Task: estimate the DFT-PBEsol result for neutral Au on the Pd site (site 2 of 5) in NbPd₁₄Au [P4/mmm] (32-atom host supercell).
Answer: density of states within about 0.4 eV of the Fermi level 1.075 states/eV per atom

Q: What does r2SCAN+D3(BJ)-ATM give for a Bi atom occupying a Si lattice site (site 2 of 2) in CaSi₃ [I4/mmm] (1-in-48 replacement)?
A: The density of states within about 0.4 eV of the Fermi level is 0.311 states/eV per atom.

Task: estimate the hybrid DFT (HSE06) result for Ta3NbTi2C6 [P3m1].
Answer: density of states within about 0.4 eV of the Fermi level 0.274 states/eV per atom

Q: What does hybrid DFT (HSE06) give for Na substituting for Ca in Ba3Sr3Ca [P63/m] (25% Na)?
A: The density of states within about 0.4 eV of the Fermi level is 1.208 states/eV per atom.

Task: estimate the HSEsol result for a neutral O vacancy (site 2 of 2) in Rh2MoO6 [P42/mnm] (36-atom cell).
Answer: density of states within about 0.4 eV of the Fermi level 0.047 states/eV per atom

Task: estimate the DFT-PBEsol result for a F atom occupying an O lattice site (next to 2 Sc, 1 V and 1 Zn) in ScZnVO₄ [Imma] (1-in-16 replacement) (remark: doubtful: the cell isn't fully relaxed).
Answer: density of states within about 0.4 eV of the Fermi level 0.288 states/eV per atom, spin polarisation near the Fermi level 87.43 %, net spin moment of the cell 8.963 μB and largest spin moment on one atom 1.690 μB

Task: estimate the LDA (VWN) result for Ba2GaSn6 [Fm-3m].
Answer: density of states within about 0.4 eV of the Fermi level 0.524 states/eV per atom

Q: What does rev-vdW-DF2 give for a neutral missing Sn atom (5-fold site) in Ca₂Pt₄ZnSn₃ [P-4m2] (30-atom host supercell)?
A: The density of states within about 0.4 eV of the Fermi level is 0.495 states/eV per atom.

Task: estimate the HSE03 result for a S atom occupying an O lattice site in Ca₄PtBiO [I4mm] (1-in-5 replacement).
Answer: density of states within about 0.4 eV of the Fermi level 0.294 states/eV per atom

Task: estimate the DFT-PBEsol result for La₃Co₂Sn₇ [P2/m].
Answer: density of states within about 0.4 eV of the Fermi level 0.638 states/eV per atom

Task: estimate the r2SCAN+SOC result for triclinic RhBi₂.
Answer: density of states within about 0.4 eV of the Fermi level 0.347 states/eV per atom

Task: estimate the DFT-PBEsol result for Mn₆Al₁₁Tl [Amm2] (middle pair) (remark: not the ground state).
Answer: density of states within about 0.4 eV of the Fermi level 0.550 states/eV per atom, spin polarisation near the Fermi level -32.42 %, net spin moment of the cell 20.56 μB, largest spin moment on one atom 2.012 μB and interaction energy of the pair (negative for attraction) -0.133 eV

Q: What does r2SCAN+SOC give for a neutral missing N atom (next to 1 Nb, 1 Ta and 4 Ti) in TiTaNb₂N₄ [P4mm] (32-atom host supercell)?
A: The density of states within about 0.4 eV of the Fermi level is 0.445 states/eV per atom.

Q: What does HSEsol give for HfTe₃ (hafnium tritelluride) [P2₁/m]?
A: The density of states within about 0.4 eV of the Fermi level is 0.241 states/eV per atom.

Q: What does HISS give for a neutral missing N atom (site 3 of 3) in Sc₆N₅ [C2/m] (33-atom host supercell)?
A: The density of states within about 0.4 eV of the Fermi level is 0.234 states/eV per atom.

Task: estimate the DFT (r2SCAN) result for a Cd atom occupying an Al lattice site (5-fold site) in La₂Pd₄InAl₃ [C222] (1-in-9 replacement).
Answer: density of states within about 0.4 eV of the Fermi level 0.598 states/eV per atom